Computed values

Within r²SCAN+rVV10, InMnLa3S7 (P6_3) (remark: not the ground state) is found to have a total magnetic moment per atom of 0.4 μB per atom.
SnFeMn2(110) (F-43m) (6.3 Å film) was studied in DFT (r2SCAN), where its total magnetic moment per atom equals 2.6 μB per atom.
RhSc4Mg3(110) (P4/mmm) (4.6 Å film) was studied in r²SCAN+D3(BJ)-ATM (remark: doubtful), where its total magnetic moment per atom equals 0.0 μB per atom.
Within DFT (PBEsol), ErSF(100) (P4/nmm) (5.6 Å film) (remark: not the ground state) is found to have a total magnetic moment per atom of 1.0 μB per atom.
TbRu2P2 (I4/mmm) was studied in DFT (r2SCAN), where its total magnetic moment per atom equals 1.2 μB per atom.
Ni4Mn4Pd4CoFe3 (P2/m) was studied in DFT (r2SCAN), where its total magnetic moment per atom equals 1.8 μB per atom.
The (110) surface of V3Se4 (C2/m) (9.6 Å film) was studied in DFT (PBEsol) (remark: not the ground state), where its total magnetic moment per atom equals 0.3 μB per atom.
Within HSE03, CoFe3Ta2(10-10) (P6_3/mmc) (8.1 Å film) is found to have a total magnetic moment per atom of 1.6 μB per atom.
FeMnBaAs2(100) (I-4m2) (7.9 Å film) was studied in hybrid DFT (HSE06) (remark: doubtful), where its total magnetic moment per atom equals 1.6 μB per atom.
Within DFT (PBEsol), MnPdCaGe2 (I-4m2) is found to have a total magnetic moment per atom of 0.6 μB per atom.
A (10-10) film of BaRh2In (about 12 Å thick (on the ordered crystal's own axes), with Co for the outermost Rh) was studied in DFT (PBEsol), where its total magnetic moment per atom equals 0.3 μB per atom.
Ni2Co(0001) (P-3m1) (6.0 Å film) was studied in r²SCAN-L, where its total magnetic moment per atom equals 1.1 μB per atom.
Within DFT (LDA), NiRh(100) (I4_1/amd) (5.4 Å film) (remark: doubtful) is found to have a total magnetic moment per atom of 0.2 μB per atom.
Within hybrid DFT (HSE06), V3GeO8 (Immm) is found to have a total magnetic moment per atom of 0.2 μB per atom.
Mn2BaGe2(101) (I4/mmm) (7.7 Å film) was studied in DFT (r2SCAN), where its total magnetic moment per atom equals 1.0 μB per atom.
AuNiMn4N2 (P-6m2) was studied in HSEsol, where its total magnetic moment per atom equals 1.6 μB per atom.